DFT results

## ordered W0.5Mo0.5 (Cmme)
LDA results
electronic density of states near the Fermi level (within about 0.2 eV): 0.533 states/eV per atom
avg. Fermi velocity v_F: 7.350 10⁵ m/s

## NbMnSi (P-62m)
WC results
electronic density of states near the Fermi level (within about 0.2 eV): 0.670 states/eV per atom
near-E_F spin polarization: 41.98 %
highest spin magnetic moment among all atomic sites: 0.670 Bohr magnetons

## Ba2ZrRuO6 (P4/mmm)
PBEsol results
remark: not the ground state
electronic density of states near the Fermi level (within about 0.2 eV): 0.444 states/eV per atom
near-E_F spin polarization: 7.21 %
highest spin magnetic moment among all atomic sites: 0.476 Bohr magnetons

## ThBi2 (P4/nmm)
r2SCAN+SOC results
remark: doubtful
electronic density of states near the Fermi level (within about 0.2 eV): 0.407 states/eV per atom